## FeCoNi2 (space group F-43m, no. 216), at 6 GPa
DFT (PBE) results
a: 5.582 Å
theoretical density: 8.867 g cm⁻³
⟨d_NN⟩: 2.417 Å
smallest first-neighbour distance of cobalt: 2.417 Å
distance from cobalt to the furthest atom in its first coordination sphere: 2.417 Å
volumetric strain: -2.916 %